{"compound": "low-cristobalite SiO2(101) with 4.9 single silanol groups per square nanometre", "system": "reaction O-H* + SiMe3Cl + NH3 → O-SiMe3* + NH3·HCl (first ligand exchange), surface cell area 1.63 nm²", "method": "HSE06-D3(BJ)//r²SCAN+rVV10", "remark": "not checked against measurements", "coadsorption energy of the two molecules prior to reaction (negative when bound) [eV]": -1.29, "reaction energy from separated reactants to adsorbed products, before desorption [eV]": -1.81}